DFT results

Compound	Symmetry	Method	Result
tetragonal La5Sn2N2	P4/mmm, No. 123	r²SCAN+rVV10	reflection dip wavelength λ_dip 480 nm; R_min at the reflectivity dip 40 %
rhombohedral Sn2SeCl2	R-3m, No. 166	r²SCAN+rVV10	Cl 3p-band center vs. VBM (occupied states) -3.43 eV
rhombohedral Mg8Ag6In	R-3, No. 148	r²SCAN	N_4d(E_F) of Ag in states/(eV·Ag atom) 0.028; N_5s(E_F) of In in states/(eV·In atom) 0.065; N_5p(E_F) of In in states/(eV·In atom) 0.71
ScAuAl2	Cmcm	r²SCAN	mean imaginary part of the interband dielectric function from 800 to 2500 nm 28